Calculated properties

the reaction Ru(hfac)2(CO)2* → Ru(hfac)(CO)2* + hfac* on Ru(0001) precovered with 5.0 O per nm² (1.59 nm² cell, hfac: hexafluoroacetylacetonate) was studied in optB88-vdW//rev-vdW-DF2 (remark: the same calculation in rev-vdW-DF2 missed its lab check on clean surfaces' barriers; the barrier may be too high, as the path starts above the reactants' lowest state; any barrier to entering the layer is left out; DFT didn't follow the whole path), where its energy of the transition state relative to the gas-phase reactant equals -1.19 eV.
Within rev-vdW-DF2, the reaction CH3OH* → CH3* + OH* on Mo(321) precovered with 6.3 Br per nm² (1.11 nm² cell) (remark: this method missed its lab check on clean surfaces' barriers; a structure isn't fully relaxed; the layer rearranges into a higher form than its reference, and a lower one may exist; a lower path, on which other bonds change too, may exist; any barrier to entering the layer is left out) is found to have an energy of the transition state relative to the gas-phase reactant of 0.27 eV.
Within optB88-vdW//rev-vdW-DF2, the reaction IrCp(CO)2* → Ir(cyclo[CCHCHCHCH])(CO)2* + H* on Ir(111) precovered with 1.9 (Cp) per nm² (lateral cell area: 1.61 nm²) (remark: the same calculation in rev-vdW-DF2 missed its lab check on clean surfaces' barriers; the layer has a lower arrangement that the search missed) is found to have an energy of the transition state relative to the gas-phase reactant of -2.32 eV and an energy of the transition state less that on the clean surface, both relative to the gas of 0.33 eV.
Within r²SCAN+rVV10//rev-vdW-DF2, the reaction Rh(C2H4)2(Cp)* → Rh(C2H4)2* + (Cp)* on Rh(111) precovered with 1.3 (Cp) per nm² (1.57 nm² cell) (remark: the same calculation in rev-vdW-DF2 missed its lab check on clean surfaces' barriers; the path may rise further; any barrier to entering the layer is left out; only an estimate, as no saddle converged; the slab's lower magnetic state isn't used) is found to have an energy of the transition state relative to the gas-phase reactant of -0.88 eV.